Computed values

DD-r2SCAN run on wurtzite gallium nitride (#186), aluminum dopant on a gallium site adjacent to a lithium dopant on a gallium site, net spin 1 μB at charge -1 and 0 μB at charge -2 (remark: such barriers missed their lab check, and real ones can be far lower) finished: classical e⁻ capture barrier (CCD curve crossing, q_initial = -1) = 0.59 eV, Marcus barrier for electron capture in charge state -1 = 0.74 eV, Marcus-theory energy barrier to hole capture, initial charge -2 = 0.16 eV
DFT-HSE06 run on beta-Ga2O3 (C2/m), P on O's site, on the O site with 4 Ga neighbours at a mean 2.01 Å, net spin 1 μB at charge +4 and 0 μB at charge +3 (remark: it has rearranged away from the named sites; one charge is never the lowest (negative U); the same atoms are lower as another defect; an unsure charge correction; one vibration describes it poorly; such barriers missed their lab check, and real ones can be far lower) finished: classical e⁻ capture barrier (CCD curve crossing, q_initial = +4) = 0.28 eV, Marcus barrier for electron capture in charge state +4 = 0.17 eV
HISS run on alpha-alumina (#167), molybdenum dopant on an aluminum site, net spin 0 μB at charge +3 and 1 μB at charge +2 (remark: the carrier changes its orbital on the way; such barriers missed their lab check, and real ones can be far lower) finished: classical barrier for hole capture at charge state +2 (configuration-coordinate diagram) = 0.03 eV, Marcus-theory energy barrier to hole capture, initial charge +2 = 0.03 eV
DD-r2SCAN run on 4H-silicon carbide, boron dopant on a carbon site adjacent to a hydrogen interstitial defect, on the quasi-cubic site of C, net spin 1 μB at charge -1 and 0 μB at charge -2 (remark: one charge is never the lowest (negative U); the pair isn't bound at some charges; one vibration describes it poorly; such barriers missed their lab check, and real ones can be far lower) finished: classical e⁻ capture barrier (CCD curve crossing, q_initial = -1) = 0.10 eV